First-principles data

Formula	Symmetry	Case	Method	Remark	Result
Zr3RuAl3Ge2	P31m	-	DFT-PBEsol	-	electronic density of states near the Fermi level (within about 0.4 eV) 0.545 states/eV per atom
orthorhombic Cu$_{5}$Pd$_{2}$Rh	No. 69	rhodium-site zinc, 1 in every 4 substituted	DFT-r2SCAN	-	electronic density of states near the Fermi level (within about 0.4 eV) 0.643 states/eV per atom
CrPdAu2	P4/mmm	-	MS-PBEl	-	electronic density of states near the Fermi level (within about 0.4 eV) 0.611 states/eV per atom; degree of spin polarisation around E$_{F}$ 78.72 %; largest local magnetic moment (spin contribution) 3.685 μB
tetragonal Ca$_{2}$CuP$_{3}$Pt$_{7}$	No. 119	neutral hydrogen in an interstitial position, simulation box of 26 atoms	r²SCAN+SOC	-	electronic density of states near the Fermi level (within about 0.4 eV) 0.421 states/eV per atom
orthorhombic PdS$_{2}$Y$_{4}$	No. 63	-	vdW-DF3-opt1	-	electronic density of states near the Fermi level (within about 0.4 eV) 0.657 states/eV per atom
MgCr5Te3Se5	Cm	-	TPSS	doubtful: the average over energy may be far from the value at the Fermi level itself, and can even change the other way	electronic density of states near the Fermi level (within about 0.4 eV) 0.203 states/eV per atom
tetragonal AsAu$_{4}$Ge$_{3}$Sr$_{2}$	No. 115	-	DFT-PBEsol	-	electronic density of states near the Fermi level (within about 0.4 eV) 0.374 states/eV per atom
orthorhombic Ir$_{5}$Ti$_{6}$	No. 65	-	r²SCAN+SOC	-	electronic density of states near the Fermi level (within about 0.4 eV) 0.817 states/eV per atom
triclinic FeMn$_{5}$	No. 1	-	DFT-r2SCAN	-	electronic density of states near the Fermi level (within about 0.4 eV) 1.255 states/eV per atom
tetragonal Cu$_{2}$GaHf$_{2}$	No. 127	gallium-site germanium, 1 in every 6 substituted	r²SCAN+SOC	-	electronic density of states near the Fermi level (within about 0.4 eV) 0.506 states/eV per atom
Pd3InSn2	Cmcm	-	SOGGA	-	electronic density of states near the Fermi level (within about 0.4 eV) 0.455 states/eV per atom
orthorhombic CoPt$_{3}$	No. 47	cobalt-site nickel, 1 in every 8 substituted	DFT-r2SCAN	-	electronic density of states near the Fermi level (within about 0.4 eV) 1.004 states/eV per atom; degree of spin polarisation around E$_{F}$ -23.88 %; net magnetic moment of the simulation cell (spin only) 23.74 μB; largest local magnetic moment (spin contribution) 2.250 μB